Calculated properties

[r2SCAN+rVV10] MgBe2N2 in I4/mcm, (001) surface: ionization energy = 3.85 eV
[r2SCAN+rVV10] (112̄0) Cd₄S₃Te surface in R3m: ionization energy = 5.69 eV
[DFT-r2SCAN] (210) As₂CaGa₂ surface in P2/m: ionization energy = 4.01 eV
[r2SCAN+rVV10] Sr2In2SeS4 in P-3m1, (0001) surface: ionization energy = 5.63 eV
[DFT-r2SCAN] (110) chalcopyrite silver aluminum selenide surface in I4̄2d: ionization energy = 6.07 eV
[r2SCAN+rVV10] (0001) BiSiTe₃ surface in P3̄1m: ionization energy = 5.29 eV
[r2SCAN+rVV10] (110) GeK₂MgTe₄ surface in I4̄2m: ionization energy = 3.50 eV
[r2SCAN+U+rVV10] (121) perovskite calcium manganite surface in Pnma: ionization energy = 6.57 eV
[r2SCAN+rVV10] Li2Ba2ThS5 in C2/m, (10-1) surface: ionization energy = 5.31 eV
[DFT-r2SCAN] La2ZnIrO6 in P21/c, (11-3) surface: ionization energy = 4.51 eV
[DFT-r2SCAN] (0001) K₃O₈V₃ surface in P3̄m1: ionization energy = 4.06 eV
[r2SCAN+rVV10] (101) Ag₂Ga₂STe₃ surface in C2: ionization energy = 5.34 eV